the transition state of the gas-phase silylation Ni(dmap)2 + SiH2Cl2 → Ni(SiHCl2)(dmap) + Hdmap (triplet path, step 1 of 2; Hdmap: 1-dimethylamino-2-propanol, dmap: 1-dimethylamino-2-propoxide) was studied in ωB97X-V, where its Ni–O distance (bond broken in the reaction) equals 1.99 Å, its Mayer bond order of the Ni–O bond broken in the reaction equals 0.82, its H–Si distance (bond broken in the reaction) equals 1.72 Å, its Mayer bond order of the H–Si bond broken in the reaction equals 0.69, its Ni–Si distance (bond formed in the reaction) equals 3.53 Å and its nickel-silicon bond order from Mayer analysis for the bond that the reaction forms equals 0.03.